SbAlB<sub>2</sub>P<sub>4</sub> in Pm, constrained to the GaAlB<sub>2</sub>P<sub>4</sub> lattice / GAM / near-Fermi-level density of states (DOS, window half-width ≈ 0.2 eV) 0.270 states/eV per atom
CaY<sub>3</sub> in P-6m2 / HISS / computed VBM–CBM gap 0.00 eV
GaSn in P-6m2 / PBEsol (remark: doubtful) / ⟨v<sub>F</sub>⟩ 12.82 10⁵ m/s
Ta<sub>2</sub>NbCN<sub>2</sub> in Cm / r2SCAN / near-Fermi-level density of states (DOS, window half-width ≈ 0.4 eV) 0.405 states/eV per atom / maximum phonon frequency at Γ (simulation cell) 647.4 cm⁻¹ / E<sub>mix</sub> (ref. Ta<sub>2</sub>NbN<sub>3</sub> and Ta<sub>2</sub>NbC<sub>3</sub>, both Amm2) -22.69 meV atom⁻¹
Ga<sub>2</sub>PBi in I-42d / PBEsol / formation energy -0.13 eV/atom
HfTiZrNi<sub>4</sub>Sb<sub>4</sub> in I-4 / N12 / electron band mass 0.83 m_e
SrZrAsPO₈ in No. 8 / rMGGAC (remark: doubtful) / electron band mass 1.55 m_e
Sr<sub>3</sub>Sn<sub>2</sub>O<sub>7</sub> in Cmmm, constrained to the Ba<sub>3</sub>Sn<sub>2</sub>O<sub>7</sub> lattice / r2SCAN / computed VBM–CBM gap 2.44 eV